With r²SCAN, we obtain for a phosphorus atom occupying a silicon lattice site adjacent to a phosphorus atom occupying a silicon lattice site in sinoite (disilicon dinitride oxide) (net charge 0 e) a Bader charge of N (one atom 1.4 Å from the defect's centre) of -2.14 e, a Bader charge of N (one atom 1.7 Å from the defect's centre) of -2.19 e, a Bader charge of O (one atom 1.9 Å from the defect's centre) of -1.59 e, a Bader charge of N (one atom 2.1 Å from the defect's centre) of -2.21 e, a Bader charge of Si (one atom 2.4 Å from the defect's centre) of 3.12 e and a Bader charge of Si (one atom 2.7 Å from the defect's centre) of 3.13 e.

Calculations on Sc on Al's site next to Si on Al's site in wurtzite AlN (P63mc) (charge +1) with r²SCAN yield a Bader charge of N (one atom 1.1 Å from the defect's centre) of -2.27 e, a Bader charge of N (one atom 2.3 Å from the defect's centre) of -2.38 e, a Bader charge of N (one atom 2.4 Å from the defect's centre) of -2.38 e, a Bader charge of N (mean over 2 atoms 2.6 Å from the defect's centre) of -2.25 e, a Bader charge of Al (mean over 2 atoms 2.7 Å from the defect's centre) of 2.40 e and a Bader charge of N (one atom 3.2 Å from the defect's centre) of -2.38 e.

With r²SCAN, we obtain for antisite nitrogen on the boron sublattice adjacent to a magnesium atom occupying a boron lattice site in hexagonal boron nitride (expt. lattice, Q = +1) a Bader charge of N (one atom 3.0 Å from the defect's centre) of -2.27 e, a Bader charge of N (one atom 3.1 Å from the defect's centre) of -1.24 e, a Bader charge of B (mean over 2 atoms 3.1 Å from the defect's centre) of 2.22 e, a Bader charge of B (one atom 3.4 Å from the defect's centre) of 2.22 e, a Bader charge of B (mean over 2 atoms 3.7 Å from the defect's centre) of 2.21 e and a Bader charge of B (one atom 4.2 Å from the defect's centre) of 2.22 e.

With r²SCAN, we obtain for an N atom (bonded to 6 Ti at 2.09 to 2.17 Å; 2.9 Å from the defect's centre; 2.1 Å into the electrode from the electrode's outer plane against the amorphous HfO2) at O on N's site (in the electrode's outer plane against the amorphous HfO2) in a stack of amorphous HfO2 and amorphous SiO2 between TiN(001) electrodes with 1.7 more O per nm² (remark: one small model of the interface; the stack has a lower, rebuilt form) a Bader charge of N (ground state) of -1.83 e.